{"compound": "hexagonal scandium monotelluride (10-10)/rhombohedral bismuth selenide (0001)", "method": "r²SCAN+rVV10", "shortest interatomic distance across the interface [angstrom]": 2.77, "interface dipole potential [eV]": -1.06}
{"compound": "I41md NbP(103) on R-3m Sb2Te3(0001)", "method": "r²SCAN+rVV10", "shortest interatomic distance across the interface [angstrom]": 2.93, "interface dipole potential [eV]": 0.545}
{"compound": "orthorhombic platinum monogermanide (001)/tetragonal tungsten trioxide (001)", "method": "r²SCAN+rVV10", "shortest interatomic distance across the interface [angstrom]": 1.81, "interface dipole potential [eV]": -1.58}
{"compound": "hexagonal cobalt(10-11)/orthorhombic scandium aluminate (110)", "method": "r²SCAN+rVV10", "shortest interatomic distance across the interface [angstrom]": 1.94, "interface dipole potential [eV]": 0.649}
{"compound": "fcc aluminum(100)/rock-salt nickel oxide (100)", "method": "r²SCAN+rVV10", "shortest interatomic distance across the interface [angstrom]": 1.86, "interface dipole potential [eV]": 1.15}
{"compound": "rhombohedral cadmium cyanamide (01-12)/cubic silicon(100), coincidence cell 2", "method": "r²SCAN+rVV10", "shortest interatomic distance across the interface [angstrom]": 1.76, "interface dipole potential [eV]": -0.650}
{"compound": "β-WP2(010)/hexagonal magnesium diboride (0001), coincidence cell 2", "method": "r²SCAN+rVV10", "shortest interatomic distance across the interface [angstrom]": 1.85, "contact potential difference [eV]": -0.983}
{"compound": "Pm-3m VIr3(111) on P63/mmc BaAgSb(0001)", "method": "r²SCAN+rVV10", "shortest interatomic distance across the interface [angstrom]": 3.18, "interface dipole potential [eV]": 3.72}
{"compound": "β-Mo2N(101)/cubic boron phosphide (110)", "method": "r²SCAN+rVV10", "shortest interatomic distance across the interface [angstrom]": 2.28, "interface dipole potential [eV]": -1.53}
{"compound": "hexagonal cobalt(0001)/hexagonal cadmium sulfide (0001)B, coincidence cell 2", "method": "r²SCAN+rVV10", "shortest interatomic distance across the interface [angstrom]": 2.25, "interface dipole potential [eV]": -0.0840}
{"compound": "tetragonal molybdenum disilicide (101)/β-YSF(10-10), coincidence cell 2", "method": "r²SCAN+rVV10", "shortest interatomic distance across the interface [angstrom]": 2.13, "interface dipole potential [eV]": 0.546}
{"compound": "tetragonal pentatungsten trisilicide (110)/cubic barium fluoride (110)", "method": "r²SCAN+rVV10", "shortest interatomic distance across the interface [angstrom]": 2.02, "interface dipole potential [eV]": 2.36}